Simulation summary

compound  system  method  remark  oxygen-17 quadrupolar coupling C_Q [MHz]  η<sub>Q</sub>
amorphous InGaZnO4  O atom (bonded to 2 In, 1 Ga and 1 Zn; 3.54 Å from the defect) at an O vacancy (charge +2; the missing O was bonded to 2 In and 1 Ga; nearest metals Ga at 2.4 Å, In at 2.5 Å, In at 2.5 Å, Ga at 3.0 Å and Zn at 3.1 Å)  DFT-r2SCAN  such values missed their lab check; a learned potential made the glass  3.60  0.59